Computed values

Within HSE03, rhombohedral Rh4P4SeS3 [R3, no. 146] is found to have a calculated band gap of 1.96 eV.